[vdW-DF-C09] Ti₃Si (titanium silicide) (Pm-3n, no. 223), point defect Hf_Ti, site fraction 1/24 (remark: doubtful: it includes the strain energy of another functional's geometry): substitution energy = 0.4 eV
[PET-OMat-S (machine-learned potential)] Ge₂Sc₂Se₅ (Cm, no. 8), (010) slab, film thickness 8.2 Å: surface energy σ = 0.2 J/m2
[SCAN+rVV10] Sr₃Cu₂Zn₂As₄ (strontium copper zinc arsenide) (P-3m1, no. 164), point defect Cu_As⁰ (3-fold site), 33-atom simulation cell, with respect to the elemental phases (remark: doubtful: it includes the strain energy of another functional's geometry): energy of formation = 3.5 eV
[GAM] Rb₂CdZn₂O₄ (rubidium cadmium zinc oxide) (C2/m, no. 12), (110) slab, film thickness 9.8 Å (remark: doubtful: it includes the strain energy of another functional's geometry): surface energy σ = 0.4 J/m2
[DFT-r2SCAN] Hf-Mn-Ir compound Hf₂MnIr (P4/mmm, no. 123), (110) slab, film thickness 4.5 Å: density of states within about 0.2 eV of the Fermi energy = 0.788 states/eV per atom, spin polarization P close to the Fermi level = -17.89 %, largest atomic spin magnetic moment = 3.415 μB
[DFT-r2SCAN] C₂Hf₃O (C2/m, no. 12), (100) slab, film thickness 14.6 Å: mean nearest-neighbor separation = 2.217 Å, vertical distance between the film's topmost and bottommost nuclei = 12.86 Å, smallest interatomic separation = 2.133 Å
[mBEEF] LuNbN₂ (lutetium niobium nitride) (P6₃/mmc, no. 194), point defect V_Lu⁰, 32-atom simulation cell, with respect to the elemental phases: energy of formation = 4.2 eV
[SCAN+rVV10] MgPbSSe (P-6m2, no. 187), (11-20) slab, film thickness 10.0 Å: computed bandgap energy = 1.3 eV
[vdW-DF-cx] FeCoNiAl (F-43m): density of states within about 0.4 eV of the Fermi energy = 0.969 states/eV per atom, spin polarization P close to the Fermi level = -57.82 %, largest atomic spin magnetic moment = 2.739 μB
[DFT-r2SCAN] Sc5Sn2Sb (I4/mcm): a = 7.651 Å, length of lattice vector c = 12.78 Å
[DFT-PBEsol] MgZn2SnSe4 (I-42m): density ρ = 4.599 g/cc, mean nearest-neighbor separation = 2.537 Å, a = 5.906 Å, length of lattice vector c = 12.21 Å, mean separation ⟨d⟩ between zinc and its 4 closest neighbors = 2.477 Å, mean separation ⟨d⟩ between magnesium and its 4 closest neighbors = 2.575 Å
[DFT (LDA)] GeSb₂Te₄ (R3m, no. 160), point defect In_Sb (site 2 of 2), site fraction 1/8 (remark: doubtful: it includes the strain energy of another functional's geometry): substitution energy = -0.5 eV